When orthorhombic Pr2Co3Ge5 (space group Ibam, #72) is calculated with DFT (r2SCAN), the net magnetic moment excluding 4f moments is 0.91 μB per formula unit, the magnetization excluding 4f moments is 0.062 T and the percent spin polarization at the Fermi level excluding 4f moments is -11.

When HoFeSi (space group P4/nmm) is calculated with DFT (r2SCAN), the net magnetic moment excluding 4f moments is 2.96 μB per formula unit, the magnetization excluding 4f moments is 0.64 T and the percent spin polarization at the Fermi level excluding 4f moments is 12.

When monoclinic Nd3Ti3O8Se2 (space group P21/m, #11) is calculated with r2SCAN+U, the net magnetic moment excluding 4f moments is 0.00 μB per formula unit.

When PrMnGe (space group P4/nmm) is calculated with DFT (r2SCAN), the net magnetic moment excluding 4f moments is 0.00 μB per formula unit.